Simulation summary

We ran r2SCAN+rVV10 on the reaction O-H* + HfCl4 → O-HfCl3* + HCl on amorphous SiO2 with 4.1 OH per nm² (1.45 nm² cell) (remark: this method missed its lab check on barriers; one patch of a glass that a learned potential made; the slab has a lower form) and found that its activation barrier (from the adsorbed state) is 0.59 eV and its transition-state energy (relative to the separated reactants) is -0.73 eV.